We ran DFT (PBEsol) on the band of the N-C stretch of CH3 bonded to N (mixed with the C-C stretch of CH3 bonded to C; the lower in wavenumber of 2 such; 3 modes per cell) at the reacting site after the step O-H* + Hf(NEtMe)4 → O-Hf(NEtMe)3* + HNEtMe on Si(100)-(2×1), with one OH and one H on each dimer, and every OH on the same side of the row (1.2 nm² cell) (remark: the product may have lower forms) and found that its mean internuclear distance r of the bonds taking part in the stretch is 1.451 Å. When the band of the Si-N stretch of NH2 bonded to Si (mixed with the motion of the slab's own bonds; rock of NH2 bonded to Si; 2 modes per cell) at the reacting site before the step N-H* + HfCl4 → N-HfCl3* + HCl on NH$_{2}$-terminated α-cristobalite SiO$_{2}$(101) (4.9 NH$_{2}$/nm²) (1.6 nm² per periodic cell) is calculated with HSE06-D3(BJ) (remark: one of several forms of this termination), the mean internuclear distance r of the bonds taking part in the stretch is 1.705 Å. When the band of the symmetric N-H stretch of hydrogen-bonded NH2 bonded to Si (one mode per cell) at the reacting site after the step Mo(CO)6 → Mo(CO)5* + CO on β-Si3N4(0001) with 6.0 NH2 and 6.0 NH per nm² (1.5 nm² cell) is calculated with DFT (PBEsol) (remark: the product may have lower forms), the mean internuclear distance r of the bonds taking part in the stretch is 1.024 Å.